First-principles data

Crystal	Symmetry	Case	Theory	Remark	Result
SiF overlayer on CoSi₂(110) with both Co and Si exposed	-	periodic surface cell of 1.21 square nanometres	r²SCAN+rVV10//rev-vdW-DF2	not checked against measurements	ΔEf per adsorbate at θ = 0.8 nm⁻² (ref. HF(g), SiH₄(g), H₂(g)) -2.26 eV; ΔEf per adsorbate at θ = 2.5 nm⁻² (ref. HF(g), SiH₄(g), H₂(g)) -2.06 eV; ΔEf per adsorbate at θ = 4.9 nm⁻² (ref. HF(g), SiH₄(g), H₂(g)) -2.02 eV; ΔEf per adsorbate at θ = 7.4 nm⁻² (ref. HF(g), SiH₄(g), H₂(g)) -2.05 eV; ΔEf per adsorbate at θ = 9.9 nm⁻² (ref. HF(g), SiH₄(g), H₂(g)) -1.97 eV; ΔEf per adsorbate at θ = 10.7 nm⁻² (ref. HF(g), SiH₄(g), H₂(g)) -1.87 eV
gaseous GaMe2(AsH3)⁺	-	singlet, cation of: (arsine)dimethylgallium	ωB97X-D3(BJ)	-	net Hirshfeld charge on the Ga atom 0.61 e; Hirshfeld charge per methyl ligand -0.03 e; Hirshfeld charge on the arsine ligand 0.44 e
α-quartz silicon dioxide	-	As replacing Si adjacent to the F interstitial, energetically preferred configuration in each charge state	HSE	the supercell may bias an open shell's anisotropy; not checked against measurements	(+1/0) charge transition level above the VBM at +1.5% hydrostatic volume change 0.015 eV; (+1/0) charge transition level above the VBM at -2% biaxial strain in the (001) plane 0.273 eV; CTL (+1/0) from the valence band edge at -1% strain, [100] uniaxial loading, most favourable orientation 0.125 eV; CTL (+1/0) from the valence band edge at +1% strain, [100] uniaxial loading, most favourable orientation 0.036 eV
(0001) surface of β-Si₃N₄ terminated by NH₂ (6.0 nm⁻²) and NH (6.0 nm⁻²)	-	etch step (*N)2(*NH)Si(OH) + HCOOH(g) → (*N)(*NH)Si(OCHO)(OH) + *NH (HCOOH breaking the Si-N back bond (to *N)), lateral cell size: 1.50 nm²	r²SCAN+rVV10	charges from the smooth valence density	net Bader charge on the atoms originating from the gas, with the products adsorbed -0.42 e
single N-for-Mo substitution in the uppermost atomic plane of Mo(111)	-	N moves off-site on relaxation	BEEF-vdW on rescaled rev-vdW-DF2 geometries	the same calculation in rev-vdW-DF2 missed its lab check on pure metals	formation energy of substitutional N at the Mo site relative to NH₃(g) − 3/2 H₂(g) and Mo(s) -0.14 eV; E_seg (vs. equivalent site 5.2 Å deep, negative when this site is preferred) -2.86 eV
alpha-aluminum oxide	-	Ga replacing Al adjacent to N replacing O, charge -1, atom: Al with 1 N at 1.82 Å and 5 O at 1.87 to 2.02 Å, 1.8 Å from the defect	PBEsol ΔSCF on r²SCAN geometries	such values missed their lab check, which had only other elements	binding-energy shift of the Al 2p photoemission peak from its position in the defect-free material -1.07 eV
monoclinic HZO (HfZrO₄)	#7	Y replacing Hf, total magnetic moment 1 μB for q = 0 and 0 μB for q = -1	DD-r²SCAN	the same atoms are lower as another defect; such values missed their lab check	effective mode energy in charge state 0, one-dimensional 0/-1 configuration coordinate 27 meV; lattice relaxation energy in charge state -1, starting from the relaxed structure of charge state 0 1.35 eV; Huang–Rhys factor S for relaxation in charge state -1 from the geometry of charge state 0 39; effective mode energy in charge state -1, one-dimensional 0/-1 configuration coordinate 30 meV; emission linewidth at 0 K for electron capture by the 0 charge state 0.56 eV
otherwise H-covered Si(001)-2×1 with rebonded SB steps	-	reaction AsH3(g) → AsH2* + H* (dissociative adsorption; AsH2 goes to the Si atom and H to the Ge atom) at two neighbouring rebonded atoms at a step's foot (bare Si and bare Ge), 4.73 nm² cell	r²SCAN+rVV10	-	d(As–Si) at the TS (bond formed) 2.38 Å; d(H–Ge) at the TS (bond formed) 2.19 Å; R(As-H) in the transition-state geometry, bond broken 1.61 Å; lower bound on the imaginary frequency of the transition state 124 cm^-1
reaction Ru(C6H6)(tmm)(g) + 4 NH3(g) → Ru(s) + C6H6(g) + 4 HCN(g) + 7 H2(g)	-	tmm: trimethylenemethane	optB88-vdW//rev-vdW-DF2	this method missed its lab check, putting depositions too far uphill	ZPE-uncorrected reaction energy (electronic energies only) 6.46 eV; free energy change of the reaction at 200 °C, 1 bar of each gas 0.40 eV; free energy change of the reaction at 300 °C, 1 bar of each gas -0.53 eV; free energy change of the reaction at 400 °C, 1 bar of each gas -1.48 eV
O on an outer site of N in free-standing monolayer MoSi2N4	-	-	HSE	-	equilibrium charge state at midgap 1 e; upper limit of the stable charge-state range 1 e; most negative thermodynamically stable charge 0.00 e
amorphous HfO₂ film with Ti₃AlC(001) top and bottom electrodes	-	Hf atom (bonded to 6 O at 1.95 to 2.26 Å; 3.1 Å into the amorphous HfO2 from the electrode's outer plane) in a stack	r²SCAN	one small model of the interface; the stack's own moments are left out	Bader charge on Hf in the ground state 2.66 e; number of electrons gained by the core-ionized atom in bands within ~1 eV of EF 0.62
polar Pca2₁ Hf₀.₅Zr₀.₅O₂ containing La on 12.5% of cation sites together with compensating O-site vacancies on 3.12% of O sites	-	(001) film, in-plane biaxial strain 0%, a single quasi-random Hf₁₄Zr₁₄La₄O₆₂ configuration	r²SCAN+rVV10	-	calculated density 7.923 g cm⁻³; effective frequency of the polar phonons 269 cm^-1
otherwise hydrogen-covered silicon (110) surface	-	reaction SiH2Cl2(g) → SiHCl2* + H* (dissociative adsorption) at two bonded surface atoms (bare Si and bare Si), 1.25 nm² simulation cell	r²SCAN+rVV10	not checked against measurements	adsorption energy before reaction, E(adsorbed) − E(separated) -0.40 eV; reaction energy relative to the separated reactants -2.45 eV
gaseous Rh(MeCp)(CO)2	-	-	PBE0-D3(BJ)	-	minimum Rh-C distance from the central atom to a ligand 1.846 Å; longest Rh–C distance from central atom to ligand 2.286 Å; intrinsic atomic orbital partial charge on the central rhodium 0.54 e; QTAIM atomic charge q(Rh) at the central atom 0.47 e
the bcc Mo(110) / Sc-terminated CrB-type ScSi(010) junction	-	listed from the bottom up, matched at 12:6 surface cells, strained by up to 1.7%, close-packed rows parallel	r²SCAN	an idealized interface	areal Bader charge density of the bottom Mo -1.4 e/nm²; net Bader charge per area of the upper ScSi 1.4 e/nm²
monoclinic hafnia	-	N interstitial, spin magnetic moments of 0 and 1 μB in charge states +1 and 0, respectively, metastable in charge state +1	DD-r²SCAN	a lower electronic state was found; the host also self-traps holes; such values missed their lab check	photon energy of vertical emission on hole capture at charge 0, if radiative 0.51 eV
beta-silicon carbide	-	C vacancy, 3C polytype, charge +1, spin 1/2, about Cs symmetry, nucleus: Si with 3 C at 1.86 to 1.90 Å, 3.04 Å from the atom with the most spin	DD-PBE0 on HSE06 geometries	-	local spin population from Voronoi analysis 0.142 electrons
surface decomposition of AlH(CH₃)₂Br* to Al(CH₃)₂Br* + H* on the Al termination of Al₃Ti(110)	-	-	rev-vdW-DF2	this method puts whole depositions too far uphill; an adsorbate has partly split	reaction energy with each species adsorbed separately 0.11 eV
gaseous SiF(NH2)3	-	name: triaminofluorosilane	ωB97M-V//ωB97X-D3(BJ)	not checked against measurements	VIE 9.58 eV; adiabatic IE 9.04 eV
TaN	P-6m2	Co migration by the vacancy mechanism, on Ta's site, paired with a vacancy of Ta	r²SCAN	not checked against measurements; activation energies built on it missed their lab check	activation energy for migration within the (001) plane 3.00 eV; upper bound on the migration barrier for three-dimensional diffusion 4.39 eV; highest transition-state energy among the impurity hops, referenced to the ground-state impurity–vacancy complex 1.50 eV
bare Cu(111) surface	-	reaction HfCp(NMe2)3 → C11H22HfN3* + H* (by C-H scission; HfCp(NMe2)3 = (cyclopentadienyl)tris(dimethylamido)hafnium) at a full inhibitor layer of methanesulfonic acid (bound by MeSO3H → CH3SO3* + ½ H2; 5.4 per nm²), 1.48 nm² surface unit cell, gas-phase pressure of 10 Pa	transition-state theory on rev-vdW-DF2//r²SCAN+rVV10	not checked against measurements; a spectator ligand has slipped on or left its metal; an unconfirmed saddle; assumes that the H is carried off; the inhibitors move aside, over an unknown barrier; the reference layer relaxed to a lower form; with estimated vibrations	log10 of the net turnover frequency in s⁻¹ at 150 °C, neglecting competing reactions -17.8; log10 of the net turnover frequency in s⁻¹ at 250 °C, neglecting competing reactions -14.9; log10 of the net turnover frequency in s⁻¹ at 350 °C, neglecting competing reactions -12.9
indium(III) phosphide (InP)	-	Si replacing P	DD-RSH-CAM	-	nearest-neighbour distance dNN of Si (neighbour: In), charge +1 2.53 Å; off-center displacement of Si (charge state +1) 0.05 Å; nearest-neighbour distance dNN of Si (neighbour: In), charge 0 2.54 Å; off-center displacement of Si (charge state 0) 0.02 Å
amorphous Ga2O3	-	O atom (of a hydroxyl; neighbours Ga at 1.87 Å (which has 4 O), Ga at 1.95 Å (5 O); H at 1.002 Å; 1.0 Å from the defect) at interstitial H (charge +1; as a hydroxyl; nearest metals Ga at 2.4 Å, Ga at 2.4 Å, Ga at 2.7 Å, Ga at 2.7 Å and Ga at 2.7 Å), 1 eV broadening, energy scale calibrated to ZnO's measured peak	LAK with a full core hole on r²SCAN geometries	not checked against measurements; a learned potential made the glass	O K-edge absorption cross section at the 1st of 3 peaks 1.01 Mb; X-ray absorption cross-section σ at the 2nd of 3 O K-edge peaks 1.37 Mb; photoabsorption cross-section σ at the 3rd of 3 O K-edge peaks 0.36 Mb
breakdown of CH₂OH already adsorbed on tungsten (110) into CH₂* and OH*	-	-	harmonic transition-state theory on rev-vdW-DF2	this method missed its lab check on barriers	log₁₀ of the forward rate constant kf (s⁻¹) at 200 °C 11.5; log₁₀ of the forward rate constant kf (s⁻¹) at 300 °C 11.8; log₁₀ of the forward rate constant kf (s⁻¹) at 400 °C 12.1; log₁₀(k_−1/s⁻¹), reverse step, per site with θ = 1 for each reacting adsorbate, T = 300 °C -3.7